* single P atom adsorbed on a suspended 2H-WSe2 monolayer: HSE (remark: the same atoms are lower as another defect; not checked against measurements) formation energy when neutral (from black P) 3.26 eV
* Se substituting for N in free-standing single-layer h-BN: rev-vdW-DF2 (remark: depends on the cell's size; not checked against measurements) formation energy when neutral (from solid Se and N2 gas) 5.60 eV
* S-site W in free-standing 2H-WS2 single layer: r2SCAN+rVV10 (remark: not checked against measurements) E_form (neutral, ref. bcc W and α-S) 6.94 eV, neutral-state formation energy at the W-rich chemical potential limit 5.67 eV, neutral-state formation energy at the S-rich chemical potential limit 9.49 eV
* S-site Se in free-standing 2H-MoS2 single layer: rev-vdW-DF2 (remark: not checked against measurements) q = 0 formation energy w.r.t. solid Se and α-S 0.41 eV